DFT results

With harmonic transition-state theory on rev-vdW-DF2, we obtain for Mo(CO)5* → Mo(CO)4* + CO* on the Mo/Si-terminated tetragonal MoSi2(110) surface (remark: this method missed its lab check on barriers; a pose with a barely broken bond is lower; the barrier may be far too high, as the path may not begin at the reactant's lowest pose; no saddle, as the path falls straight to the products) a 200 °C forward rate constant, log10(k/s⁻¹) of 10.5, a 300 °C forward rate constant, log10(k/s⁻¹) of 11.1 and a 400 °C forward rate constant, log10(k/s⁻¹) of 11.6.
With harmonic transition-state theory on RPBE//rev-vdW-DF2, we obtain for SiHCl3* → SiCl3* + H* on Co/Si-terminated CoSi(100) with 3.4 preadsorbed CO per nm² (in-plane cell area 1.17 nm²) (remark: an adsorbed state may be short-lived; an earlier saddle may be higher; may be too fast, as any rise to the separated fragments isn't counted) a 200 °C forward rate constant, log10(k/s⁻¹) of 5.1, a 300 °C forward rate constant, log10(k/s⁻¹) of 6.4 and a 400 °C forward rate constant, log10(k/s⁻¹) of 7.3.
Calculations on the elementary step CH2C(CH)NH2* → CH2C(CH)NH* + H* on the Al/Cu-terminated θ-CuAl2(101) surface with harmonic transition-state theory on RPBE//rev-vdW-DF2 (remark: the surface itself rearranges) yield a 200 °C forward rate constant, log10(k/s⁻¹) of -2.2, a 300 °C forward rate constant, log10(k/s⁻¹) of 0.3 and a 400 °C forward rate constant, log10(k/s⁻¹) of 2.1.
Calculations on the reaction Al(hfac)I* → Al(hfac)* + I* on Al/Cu-terminated η2-CuAl(001) (axes b < c < a) (hfac: hexafluoroacetylacetonate) with harmonic transition-state theory on rev-vdW-DF2 (remark: this method missed its lab check on barriers) yield a 200 °C forward rate constant, log10(k/s⁻¹) of 8.3, a 300 °C forward rate constant, log10(k/s⁻¹) of 9.1, a 400 °C forward rate constant, log10(k/s⁻¹) of 9.6 and a base-10 logarithm of the per-site reverse rate constant in s⁻¹ at 300 °C and unit coverages of 11.1.
Calculations on the elementary step Zn(C2H5)(acac)* ⟶ C2H5* + Zn(acac)* on a Co(0001) slab (acac: acetylacetonate) with harmonic transition-state theory on RPBE//rev-vdW-DF2 (remark: a bond is so stretched that an adsorbate may be little more than its pieces; the reactant is unbound in this method, so this means little) yield a 200 °C forward rate constant, log10(k/s⁻¹) of 12.9, a 300 °C forward rate constant, log10(k/s⁻¹) of 12.9 and a 400 °C forward rate constant, log10(k/s⁻¹) of 12.9.
Calculations on the reaction SiH3N(CH3)2* → SiH2N(CH3)2* + H* on Si-terminated TaSi2(10-12) precovered with 3.9 N(CH3)2 per nm² (1.53 nm² cell) with harmonic transition-state theory on r2SCAN+rVV10//rev-vdW-DF2 (remark: the same calculation in rev-vdW-DF2 missed its lab check on clean surfaces' barriers; an adsorbed state may be short-lived; it may split as it lands; the layer rearranges into a higher form than its reference, and a lower one may exist; no saddle, as the path falls straight to the products; may be too fast, as any rise to the separated fragments isn't counted) yield a 200 °C forward rate constant, log10(k/s⁻¹) of 12.0, a 300 °C forward rate constant, log10(k/s⁻¹) of 11.6 and a 400 °C forward rate constant, log10(k/s⁻¹) of 11.3.
Calculations on the reaction Hf(cyclo[CCHCHCHCH])(NH)* → Hf(NH)* + cyclo[CCHCHCHCH]* on Hf/N-terminated HfN(100) with harmonic transition-state theory on rev-vdW-DF2 (remark: this method missed its lab check on barriers; a much lower path may exist; DFT didn't follow the whole path; the saddle is mainly another motion than the bond's breaking) yield a 200 °C forward rate constant, log10(k/s⁻¹) of -9.6, a 300 °C forward rate constant, log10(k/s⁻¹) of -5.7, a 400 °C forward rate constant, log10(k/s⁻¹) of -3.0 and a base-10 logarithm of the per-site reverse rate constant in s⁻¹ at 300 °C and unit coverages of 5.6.
With harmonic transition-state theory on optB88-vdW//rev-vdW-DF2, we obtain for SiI3CH3* → CH3* + SiI3* on the Si-terminated ZrSi2(021) surface (c < a < b) (remark: the same calculation in rev-vdW-DF2 missed its lab check on barriers; the path may rise further; only an estimate, as no saddle converged; further bonds break past the saddle) a 200 °C forward rate constant, log10(k/s⁻¹) of 10.9, a 300 °C forward rate constant, log10(k/s⁻¹) of 11.2, a 400 °C forward rate constant, log10(k/s⁻¹) of 11.4, a base-10 logarithm of the per-site reverse rate constant in s⁻¹ at 300 °C and unit coverages of 1.5 and a log10 of the reactive sticking coefficient at 300 °C of 0.0.